r2SCAN predicts that potassium tetraperoxotantalate(V) (I4̄2m, No. 121) has an E_f of -1.57 eV atom⁻¹.
PBE gives MnCo (Pm3̄m, No. 221) a maximum local magnetic moment of 2.77 μ_B, a magnetization of 2.02 T, a magnitude of the spin polarisation of the Fermi-level density of states of 83 % and an energy gain of the FM state over the most stable alternative spin configuration of 128 meV per magnetic atom.
r2SCAN+rVV10 gives KCrTe (P4/nmm, No. 129) a mass density of 4.20 g cm⁻³, a formation energy with respect to competing phases of 141 meV atom⁻¹ and a cohesive energy per atom of 3.01 eV atom⁻¹.
PBEsol+DMFT at 600 K with a fixed double counting, paramagnetic gives CsV₄Sb₁₂ (Im3̄, No. 204) (double counting: fixed, kelvin: 600) an Eg (DMFT, paramagnetic) of 0.0 eV, a largest long-time local moment (z component, paramagnetic DMFT) of 2.6 μ_B and a maximum instantaneous local moment along a single axis (DMFT) of 3.00 μ_B.
r2SCAN predicts that Ce₃Si (Pm3̄m, No. 221) has a modulus of rigidity (G) of 35 GPa and a Young's modulus (Y) of 86 GPa.
r2SCAN predicts that Mn2Co5Sb (I41/amd) has a mass density of 8.68 g cm⁻³, a cohesive energy per atom of 4.18 eV atom⁻¹ and a DOS at the Fermi level of 0.45 per eV per atom.
HSEsol predicts that Na2CdAl2Te5 (C2) has a calculated electronic band gap of 2.55 eV.
r2SCAN+U gives Mn₂F₅ (P1̄, No. 2) a maximum local magnetic moment of 4.11 μ_B and a magnetization of 0.00 T.